Calculated properties

Sc4RhCu2Zn [R-3m, #166] by r2SCAN => Vzz at the Zn nucleus -1.02 ×10²¹ V/m², zinc electric field gradient (EFG) asymmetry parameter 0.00, magnitude of e²qQ/h at the Zn site 3.01 MHz, highest Zn NQR frequency 0.903 MHz
NiRh2Pt [I-4m2] by r2SCAN => real part of the dielectric constant at a wavelength of 633 nm -31, absorptive part ε2 of the complex permittivity for 633 nm light 34